Computed values

crystal	case	theory	remark	result
a shorted capacitor of tetragonal (P4mm) PbZr0.5Ti0.5O3 (001) between TiN(001) electrodes	17 cation planes thick, ending in (Zr,Ti)O2, ordered alloy, rock-salt TiN strained to fit the film, abrupt single-domain model	RPBE on r2SCAN+rVV10 geometries	the same calculation in HSE06 missed its lab check; the electrode is strained by up to 5.5%; carriers spilled into the film in r2SCAN+rVV10, so barriers and fields reflect a pinned band edge, not the interface	Schottky barrier for electrons Φ<sub>Bn</sub> (P away from the contact) 0.21 eV; φ<sub>Bn</sub> at the interface where P points from the film into the electrode -0.33 eV; depth of the valence-band maximum below the electrode Fermi level (P away from the interface) 2.28 eV; φ<sub>Bp</sub> at the interface where P points from the film into the electrode 2.82 eV
a shorted capacitor of polar (Pca21) Hf0.5Zr0.5O2 (111) between Pt(111) electrodes	6 cation planes thick, ordered alloy, fcc Pt strained to fit the film, abrupt single-domain model, polarization counted from cubic fluorite, with Si in place of all the outermost cations at its top interface, polarized toward the top interface	TASK on r2SCAN+rVV10 geometries	the same calculation in HSE06 missed its lab check; an electrode reconstructed; rough, as the potential in the film isn't linear	Schottky barrier for electrons Φ<sub>Bn</sub> (P away from the contact) 2.67 eV; φ<sub>Bn</sub> at the interface where P points from the film into the electrode 2.26 eV; depth of the valence-band maximum below the electrode Fermi level (P away from the interface) 2.60 eV; φ<sub>Bp</sub> at the interface where P points from the film into the electrode 3.00 eV
tetragonal (P4mm) BaTiO<sub>3</sub>(001) sandwiched between short-circuited Cr(001) electrodes	16 cation planes thick, ending in TiO2 below and BaO above, bcc Cr strained to fit the film, abrupt single-domain model, polarized away from the top interface, reached by spontaneous reversal from the opposite polarity	PBEsol on r2SCAN+rVV10 geometries	the same calculation in HSE06 missed its lab check; carriers spilled into the film in r2SCAN+rVV10, so barriers and fields reflect a pinned band edge, not the interface; electrons in the film probably pin an interface's barrier	Schottky barrier for electrons Φ<sub>Bn</sub> (P away from the contact) -0.52 eV; φ<sub>Bn</sub> at the interface where P points from the film into the electrode 0.01 eV; depth of the valence-band maximum below the electrode Fermi level (P away from the interface) 2.35 eV; φ<sub>Bp</sub> at the interface where P points from the film into the electrode 1.82 eV
shorted capacitor of wurtzite Al<sub>0.67</sub>Sc<sub>0.33</sub>N (0001) between a platinum (111) bottom electrode and a palladium (111) top electrode	8 cation planes thick, ordered alloy with zigzag chains of the rarer cation, fcc Pt and fcc Pd strained to fit the film, abrupt single-domain model, polarized away from the top interface	TASK on r2SCAN+rVV10 geometries	the same calculation in HSE06 missed its lab check	Schottky barrier for electrons Φ<sub>Bn</sub> (P away from the contact) 2.55 eV; φ<sub>Bn</sub> at the interface where P points from the film into the electrode 2.66 eV; depth of the valence-band maximum below the electrode Fermi level (P away from the interface) 1.39 eV; φ<sub>Bp</sub> at the interface where P points from the film into the electrode 1.28 eV
TiB<sub>2</sub>/o-ZrO<sub>2</sub>/TiB<sub>2</sub> stack in short circuit ((001)-oriented Pca2_1 film, B-terminated (0001) electrodes)	single-domain slab with 8 cation planes, TiB<sub>2</sub> in the AlB<sub>2</sub> structure strained to fit it, atomically abrupt interfaces, polarization measured from the cubic fluorite structure	PBEsol with a finer k-mesh on r2SCAN+rVV10 geometries	the same calculation in HSE06 missed its lab check	Schottky barrier for electrons Φ<sub>Bn</sub> (P away from the contact) 1.34 eV; φ<sub>Bn</sub> at the interface where P points from the film into the electrode 1.97 eV; depth of the valence-band maximum below the electrode Fermi level (P away from the interface) 2.55 eV; φ<sub>Bp</sub> at the interface where P points from the film into the electrode 1.92 eV
TiN/o-Hf<sub>0.5</sub>Zr<sub>0.5</sub>O<sub>2</sub>/TiN stack in short circuit ((001)-oriented Pca2_1 film, Ti-terminated (111) electrodes)	ordered-alloy film of 8 cation layers, rocksalt TiN strained to the film lattice, monodomain with sharp interfaces, P relative to cubic fluorite, 1/2 H added per outermost cation at the top interface, P directed away from the top electrode	RPBE on r2SCAN+rVV10 geometries	the same calculation in HSE06 missed its lab check; the film became distorted at an interface	Schottky barrier for electrons Φ<sub>Bn</sub> (P away from the contact) 0.89 eV; φ<sub>Bn</sub> at the interface where P points from the film into the electrode 0.34 eV; depth of the valence-band maximum below the electrode Fermi level (P away from the interface) 3.23 eV; φ<sub>Bp</sub> at the interface where P points from the film into the electrode 3.78 eV
a shorted capacitor of wurtzite ZnO (0001) between Cu(111) electrodes	8 cation planes thick, fcc Cu strained to fit the film, abrupt single-domain model	PBEsol on r2SCAN+rVV10 geometries	the same calculation in HSE06 missed its lab check; sensitive to the k-mesh; a band edge is near the Fermi level in r2SCAN+rVV10, so carriers may spill into the film	Schottky barrier for electrons Φ<sub>Bn</sub> (P away from the contact) -0.53 eV; φ<sub>Bn</sub> at the interface where P points from the film into the electrode -0.12 eV; depth of the valence-band maximum below the electrode Fermi level (P away from the interface) 1.23 eV; φ<sub>Bp</sub> at the interface where P points from the film into the electrode 0.82 eV
short-circuited Rh(111)/Hf<sub>0.5</sub>Zr<sub>0.5</sub>O<sub>2</sub>(111)/Rh(111) capacitor with the film in the ferroelectric Pca2_1 phase	6 cation planes thick, ordered alloy, fcc Rh strained to fit the film, abrupt single-domain model, polarization counted from cubic fluorite, with 1/2 O removed and 1/2 F added for each outermost cation at its top interface, polarized away from the top interface	PBEsol with a finer k-mesh on r2SCAN+rVV10 geometries	the same calculation in HSE06 missed its lab check	Schottky barrier for electrons Φ<sub>Bn</sub> (P away from the contact) 1.51 eV; φ<sub>Bn</sub> at the interface where P points from the film into the electrode 1.89 eV; depth of the valence-band maximum below the electrode Fermi level (P away from the interface) 2.48 eV; φ<sub>Bp</sub> at the interface where P points from the film into the electrode 2.10 eV
a shorted capacitor of polar (Pca21) ZrO2 (001) between N-ended WN(0001) electrodes	8 cation planes thick, NiAs-type WN strained to fit the film, abrupt single-domain model, polarization counted from cubic fluorite	self-consistent HSE06 on r2SCAN+rVV10 geometries	the same calculation in HSE06 missed its lab check; the electrode is strained by up to 6.8%; an electrode reconstructed; a hybrid is unreliable in the metal	Schottky barrier for electrons Φ<sub>Bn</sub> (P away from the contact) 1.61 eV; φ<sub>Bp</sub> at the interface where P points from the film into the electrode 1.77 eV
short-circuited bottom SrRuO<sub>3</sub>(001) (SrO-terminated) / tetragonal P4mm PbTiO<sub>3</sub>(001) / top Pd(001) capacitor	TiO<sub>2</sub>-ended film 17 cation planes thick, cubic perovskite SrRuO<sub>3</sub> and fcc Pd in-plane matched to the film, abrupt single-domain, polarization pointing down	RPBE on r2SCAN+rVV10 geometries	the same calculation in HSE06 missed its lab check; carriers spilled into the film in r2SCAN+rVV10, so barriers and fields reflect a pinned band edge, not the interface	Schottky barrier for electrons Φ<sub>Bn</sub> (P away from the contact) 0.82 eV; φ<sub>Bn</sub> at the interface where P points from the film into the electrode -0.34 eV; depth of the valence-band maximum below the electrode Fermi level (P away from the interface) 0.90 eV; φ<sub>Bp</sub> at the interface where P points from the film into the electrode 2.07 eV
RuO<sub>2</sub>/o-Hf<sub>0.5</sub>Zr<sub>0.5</sub>O<sub>2</sub>/RuO<sub>2</sub> stack in short circuit ((001)-oriented Pca2_1 film, O-terminated (100) electrodes)	8 cation planes thick, ordered alloy, rutile RuO2 strained to fit the film, abrupt single-domain model, polarization counted from cubic fluorite, with 1/2 O added and 1/2 H added for each outermost cation at its top interface, polarized toward the top interface	HSE06 band edges on the r2SCAN+rVV10 line-up	this method missed its lab check; sensitive to spin	Schottky barrier for electrons Φ<sub>Bn</sub> (P away from the contact) 4.15 eV; φ<sub>Bn</sub> at the interface where P points from the film into the electrode 4.30 eV; depth of the valence-band maximum below the electrode Fermi level (P away from the interface) 1.67 eV; φ<sub>Bp</sub> at the interface where P points from the film into the electrode 1.52 eV
MoSi<sub>2</sub>(110)/w-Al<sub>0.86</sub>B<sub>0.14</sub>N(0001)/MoSi<sub>2</sub>(110) heterostructure under short-circuit boundary conditions	8 cation planes thick, ordered alloy with zigzag chains of the rarer cation, tetragonal MoSi2 strained to fit the film, abrupt single-domain model	LDA on r2SCAN+rVV10 geometries	the same calculation in HSE06 missed its lab check; an electrode reconstructed	Schottky barrier for electrons Φ<sub>Bn</sub> (P away from the contact) 2.51 eV; φ<sub>Bn</sub> at the interface where P points from the film into the electrode 2.16 eV; depth of the valence-band maximum below the electrode Fermi level (P away from the interface) 1.99 eV; φ<sub>Bp</sub> at the interface where P points from the film into the electrode 2.34 eV
tetragonal (P4mm) PbZr<sub>0.5</sub>Ti<sub>0.5</sub>O<sub>3</sub>(001) sandwiched between short-circuited V(001) electrodes	17 cation planes thick, ending in (Zr,Ti)O2, ordered alloy, bcc V strained to fit the film, abrupt single-domain model	LDA on r2SCAN+rVV10 geometries	the same calculation in HSE06 missed its lab check; the electrode is strained by up to 5.3%; carriers spilled into the film in r2SCAN+rVV10, so barriers and fields reflect a pinned band edge, not the interface; electrons in the film probably pin an interface's barrier	Schottky barrier for electrons Φ<sub>Bn</sub> (P away from the contact) 0.04 eV; φ<sub>Bn</sub> at the interface where P points from the film into the electrode -0.19 eV; depth of the valence-band maximum below the electrode Fermi level (P away from the interface) 2.29 eV; φ<sub>Bp</sub> at the interface where P points from the film into the electrode 2.52 eV
shorted capacitor of wurtzite Al0.67Sc0.33N (0001) on Pt(111) and under Nb-ended NbN(111)	8 cation planes thick, ordered alloy with zigzag chains of the rarer cation, fcc Pt and rock-salt NbN strained to fit the film, abrupt single-domain model, polarized toward the top interface	RPBE on r2SCAN+rVV10 geometries	the same calculation in HSE06 missed its lab check; the top electrode is strained by up to 5.0%; a band edge is near the Fermi level in r2SCAN+rVV10, so carriers may spill into the film	Schottky barrier for electrons Φ<sub>Bn</sub> (P away from the contact) 1.40 eV; φ<sub>Bn</sub> at the interface where P points from the film into the electrode 0.15 eV; depth of the valence-band maximum below the electrode Fermi level (P away from the interface) 1.17 eV; φ<sub>Bp</sub> at the interface where P points from the film into the electrode 2.42 eV
short-circuited Ta(110)/wurtzite Ga<sub>0.67</sub>Sc<sub>0.33</sub>N(0001)/Ta(110) capacitor	8 cation planes, ordered, zigzag minority-cation chains, bcc Ta matched to film, single domain	PBEsol on r2SCAN+rVV10 geometries	the same calculation in HSE06 missed its lab check; the electrode is strained by up to 6.4%; an interface reacted; rough, as the potential in the film isn't linear	Schottky barrier for electrons Φ<sub>Bn</sub> (P away from the contact) 1.03 eV; φ<sub>Bn</sub> at the interface where P points from the film into the electrode 0.92 eV; depth of the valence-band maximum below the electrode Fermi level (P away from the interface) 1.96 eV; φ<sub>Bp</sub> at the interface where P points from the film into the electrode 2.07 eV
short-circuited Ir(111)/Hf<sub>0.5</sub>Zr<sub>0.5</sub>O<sub>2</sub>(111)/Ir(111) capacitor with the film in the ferroelectric Pca2_1 phase	6 cation planes thick, ordered alloy, fcc Ir strained to fit the film, abrupt single-domain model, polarization counted from cubic fluorite, with 1/2 H added for each outermost cation at its top interface, polarized toward the top interface	r2SCAN+rVV10	the same calculation in HSE06 missed its lab check	Schottky barrier for electrons Φ<sub>Bn</sub> (P away from the contact) 2.10 eV; φ<sub>Bn</sub> at the interface where P points from the film into the electrode 2.02 eV; depth of the valence-band maximum below the electrode Fermi level (P away from the interface) 2.49 eV; φ<sub>Bp</sub> at the interface where P points from the film into the electrode 2.58 eV
ferroelectric Pca2_1 Hf<sub>0.5</sub>Zr<sub>0.5</sub>O<sub>2</sub>(001) film sandwiched between Ti(0001) electrodes under short-circuit conditions	abrupt monodomain MFM stack, ordered alloy of 8 cation layers, hcp Ti strained to the ferroelectric's lattice, P with respect to cubic fluorite	spin-polarized r2SCAN+rVV10 on geometries relaxed without spin	the same calculation in HSE06 missed its lab check; the film became distorted at an interface	Schottky barrier for electrons Φ<sub>Bn</sub> (P away from the contact) 0.94 eV; φ<sub>Bn</sub> at the interface where P points from the film into the electrode 0.45 eV; depth of the valence-band maximum below the electrode Fermi level (P away from the interface) 3.64 eV; φ<sub>Bp</sub> at the interface where P points from the film into the electrode 4.13 eV
short-circuited bottom SrRuO<sub>3</sub>(001) (SrO-terminated) / tetragonal P4mm BaTiO<sub>3</sub>(001) / top Au(001) capacitor	TiO<sub>2</sub>-ended film 17 cation planes thick, cubic perovskite SrRuO<sub>3</sub> and fcc Au in-plane matched to the film, abrupt single-domain, polarization pointing down	HSE06 band edges on the r2SCAN+rVV10 line-up	this method missed its lab check; sensitive to the k-mesh; a band edge is near the Fermi level in r2SCAN+rVV10, so carriers may spill into the film	Schottky barrier for electrons Φ<sub>Bn</sub> (P away from the contact) 0.56 eV; φ<sub>Bn</sub> at the interface where P points from the film into the electrode 0.55 eV; depth of the valence-band maximum below the electrode Fermi level (P away from the interface) 2.77 eV; φ<sub>Bp</sub> at the interface where P points from the film into the electrode 2.78 eV
short-circuited metal-insulator-metal stack of hexagonal wurtzite GaN(0001) with NbO<sub>2</sub>-terminated SrNbO<sub>3</sub>(001) on both sides	8 cation planes, cubic perovskite SrNbO<sub>3</sub> electrodes strained to the film, single domain	LDA on r2SCAN+rVV10 geometries	the same calculation in HSE06 missed its lab check; an interface reacted; sensitive to the k-mesh; in GaN, electron barriers came out too high and hole barriers too low	Schottky barrier for electrons Φ<sub>Bn</sub> (P away from the contact) 0.64 eV; φ<sub>Bn</sub> at the interface where P points from the film into the electrode 0.85 eV; depth of the valence-band maximum below the electrode Fermi level (P away from the interface) 1.33 eV; φ<sub>Bp</sub> at the interface where P points from the film into the electrode 1.12 eV
a shorted capacitor of polar (Pca21) ZrO2 (111) between Au(111) electrodes	6 cation planes thick, fcc Au strained to fit the film, abrupt single-domain model, polarization counted from cubic fluorite	r2SCAN+rVV10	the same calculation in HSE06 missed its lab check; the electrode is strained by up to 6.8%; an electrode reconstructed	Schottky barrier for electrons Φ<sub>Bn</sub> (P away from the contact) 2.17 eV; φ<sub>Bn</sub> at the interface where P points from the film into the electrode 1.86 eV; depth of the valence-band maximum below the electrode Fermi level (P away from the interface) 2.25 eV; φ<sub>Bp</sub> at the interface where P points from the film into the electrode 2.56 eV
short-circuited TiN(111)/Al<sub>0.67</sub>Sc<sub>0.33</sub>N(0001)/TiN(111) capacitor with a wurtzite film and Ti-terminated electrodes	8 cation layers, zigzag-chain ordered alloy, rock-salt TiN lattice-matched to the film, abrupt monodomain, interfacial electrode metal plane at the top interface substituted by Ru, polarization directed toward the top interface	r2SCAN+rVV10	the same calculation in HSE06 missed its lab check; the electrode is strained by up to 5.6%	Schottky barrier for electrons Φ<sub>Bn</sub> (P away from the contact) 0.66 eV; φ<sub>Bn</sub> at the interface where P points from the film into the electrode 1.77 eV; depth of the valence-band maximum below the electrode Fermi level (P away from the interface) 2.69 eV; φ<sub>Bp</sub> at the interface where P points from the film into the electrode 1.58 eV
tetragonal (P4mm) KNbO<sub>3</sub>(001) sandwiched between short-circuited Ag(001) electrodes	17 cation planes thick, ending in NbO2, fcc Ag strained to fit the film, started as one domain, polarity named as it started	HSE06 band edges on the r2SCAN+rVV10 line-up	this method missed its lab check; the film split into two opposed domains, so its polarization and field are only means; sensitive to the k-mesh; carriers spilled into the film in r2SCAN+rVV10, so barriers and fields reflect a pinned band edge, not the interface; rough, as the potential in the film isn't linear	Schottky barrier for electrons Φ<sub>Bn</sub> (P away from the contact) -0.25 eV; φ<sub>Bn</sub> at the interface where P points from the film into the electrode -0.20 eV; depth of the valence-band maximum below the electrode Fermi level (P away from the interface) 3.12 eV; φ<sub>Bp</sub> at the interface where P points from the film into the electrode 3.07 eV
shorted capacitor of polar (Pca21) Hf0.5Zr0.5O2 (001) on Ti-ended TiN(111) and under Ta(110)	8 cation planes thick, ordered alloy, rock-salt TiN and bcc Ta strained to fit the film, abrupt single-domain model, polarization counted from cubic fluorite, polarized away from the top interface	spin-polarized r2SCAN+rVV10 on geometries relaxed without spin	the same calculation in HSE06 missed its lab check; the film became distorted at an interface	Schottky barrier for electrons Φ<sub>Bn</sub> (P away from the contact) 1.04 eV; φ<sub>Bn</sub> at the interface where P points from the film into the electrode 0.38 eV; depth of the valence-band maximum below the electrode Fermi level (P away from the interface) 3.53 eV; φ<sub>Bp</sub> at the interface where P points from the film into the electrode 4.19 eV
ferroelectric Pca2_1 ZrO<sub>2</sub>(001) film sandwiched between W(110) electrodes under short-circuit conditions	8 cation planes thick, bcc W strained to fit the film, abrupt single-domain model, polarization counted from cubic fluorite, with 1/2 F added for each outermost cation at its top interface, polarized toward the top interface	RPBE on r2SCAN+rVV10 geometries	the same calculation in HSE06 missed its lab check	Schottky barrier for electrons Φ<sub>Bn</sub> (P away from the contact) 1.37 eV; φ<sub>Bn</sub> at the interface where P points from the film into the electrode 1.54 eV; depth of the valence-band maximum below the electrode Fermi level (P away from the interface) 2.57 eV; φ<sub>Bp</sub> at the interface where P points from the film into the electrode 2.40 eV
short-circuited V(111)/wurtzite AlN(0001)/V(111) capacitor	single-domain slab with 8 cation planes, bcc vanadium strained to fit it, atomically abrupt interfaces	PBEsol with a finer k-mesh on r2SCAN+rVV10 geometries	the same calculation in HSE06 missed its lab check; an electrode reconstructed	Schottky barrier for electrons Φ<sub>Bn</sub> (P away from the contact) 2.21 eV; φ<sub>Bn</sub> at the interface where P points from the film into the electrode 1.93 eV; depth of the valence-band maximum below the electrode Fermi level (P away from the interface) 2.00 eV; φ<sub>Bp</sub> at the interface where P points from the film into the electrode 2.28 eV
short-circuited Mo(110)/wurtzite Al<sub>0.67</sub>Sc<sub>0.33</sub>N(0001)/Mo(110) capacitor	8 cation planes thick, ordered alloy with zigzag chains of the rarer cation, bcc Mo strained to fit the film, single domain, with 1/3 O added for each outermost cation at its top interface, polarized toward the top interface	TASK on r2SCAN+rVV10 geometries	the same calculation in HSE06 missed its lab check; an interface reacted	Schottky barrier for electrons Φ<sub>Bn</sub> (P away from the contact) 1.30 eV; φ<sub>Bn</sub> at the interface where P points from the film into the electrode 1.60 eV; depth of the valence-band maximum below the electrode Fermi level (P away from the interface) 2.65 eV; φ<sub>Bp</sub> at the interface where P points from the film into the electrode 2.35 eV
TaN/o-Hf<sub>0.5</sub>Zr<sub>0.5</sub>O<sub>2</sub>/TaN stack in short circuit ((001)-oriented Pca2_1 film, Ta-terminated (111) electrodes)	ordered-alloy film of 8 cation layers, rocksalt TaN strained to the film lattice, monodomain with sharp interfaces, P relative to cubic fluorite, 1/2 O added per outermost cation at the top interface, P directed away from the top electrode	PBEsol with a finer k-mesh on r2SCAN+rVV10 geometries	the same calculation in HSE06 missed its lab check; an electrode reconstructed	Schottky barrier for electrons Φ<sub>Bn</sub> (P away from the contact) 0.55 eV; φ<sub>Bn</sub> at the interface where P points from the film into the electrode 1.54 eV; depth of the valence-band maximum below the electrode Fermi level (P away from the interface) 3.51 eV; φ<sub>Bp</sub> at the interface where P points from the film into the electrode 2.52 eV
a shorted capacitor of wurtzite Ga0.67Sc0.33N (0001) between Cu(111) electrodes	8 cation planes thick, ordered alloy with zigzag chains of the rarer cation, fcc Cu strained to fit the film, abrupt single-domain model	LDA on r2SCAN+rVV10 geometries	the same calculation in HSE06 missed its lab check	Schottky barrier for electrons Φ<sub>Bn</sub> (P away from the contact) 1.62 eV; φ<sub>Bn</sub> at the interface where P points from the film into the electrode 1.60 eV; depth of the valence-band maximum below the electrode Fermi level (P away from the interface) 1.47 eV; φ<sub>Bp</sub> at the interface where P points from the film into the electrode 1.49 eV
short-circuited MoN/wz-ZnO/MoN heterostructure (Mo-terminated electrodes, all layers (0001)-oriented)	8 cation planes thick, NiAs-type MoN strained to fit the film, single domain	LDA on r2SCAN+rVV10 geometries	the same calculation in HSE06 missed its lab check; an interface reacted; a band edge is near the Fermi level in r2SCAN+rVV10, so carriers may spill into the film	Schottky barrier for electrons Φ<sub>Bn</sub> (P away from the contact) -0.89 eV; φ<sub>Bn</sub> at the interface where P points from the film into the electrode -1.14 eV; depth of the valence-band maximum below the electrode Fermi level (P away from the interface) 1.64 eV; φ<sub>Bp</sub> at the interface where P points from the film into the electrode 1.89 eV
ferroelectric Pca2_1 HfO<sub>2</sub>(111) film sandwiched between Ru(0001) electrodes under short-circuit conditions	6 cation planes thick, hcp Ru strained to fit the film, abrupt single-domain model, polarization counted from cubic fluorite, with 1/2 O added and 1/2 H added for each outermost cation at its top interface, polarized away from the top interface	HSE06 band edges on the r2SCAN+rVV10 line-up	this method missed its lab check	Schottky barrier for electrons Φ<sub>Bn</sub> (P away from the contact) 2.98 eV; φ<sub>Bn</sub> at the interface where P points from the film into the electrode 2.78 eV; depth of the valence-band maximum below the electrode Fermi level (P away from the interface) 3.12 eV; φ<sub>Bp</sub> at the interface where P points from the film into the electrode 3.32 eV
a shorted capacitor of polar (Pca21) ZrO2 (111) between Ru(0001) electrodes	6 cation planes thick, hcp Ru strained to fit the film, abrupt single-domain model, polarization counted from cubic fluorite, with 1/2 O added for each outermost cation at its top interface, polarized away from the top interface	PBEsol with a finer k-mesh on r2SCAN+rVV10 geometries	the same calculation in HSE06 missed its lab check	Schottky barrier for electrons Φ<sub>Bn</sub> (P away from the contact) 1.79 eV; φ<sub>Bn</sub> at the interface where P points from the film into the electrode 1.62 eV; depth of the valence-band maximum below the electrode Fermi level (P away from the interface) 2.02 eV; φ<sub>Bp</sub> at the interface where P points from the film into the electrode 2.19 eV
a shorted capacitor of wurtzite Al0.67Sc0.33N (0001) between Ru(0001) electrodes	8 cation planes thick, ordered alloy with zigzag chains of the rarer cation, hcp Ru strained to fit the film, abrupt single-domain model, with 2/3 N added for each outermost cation at its top interface, polarized toward the top interface	HSE06 band edges on the r2SCAN+rVV10 line-up	this method missed its lab check	Schottky barrier for electrons Φ<sub>Bn</sub> (P away from the contact) 1.77 eV; φ<sub>Bn</sub> at the interface where P points from the film into the electrode 2.44 eV; depth of the valence-band maximum below the electrode Fermi level (P away from the interface) 2.47 eV; φ<sub>Bp</sub> at the interface where P points from the film into the electrode 1.80 eV